Computed values

HSE06@PBE gives a sheet of InS (two layers, turned 180°, S over S) a CBM depth below vacuum of 4.37 eV.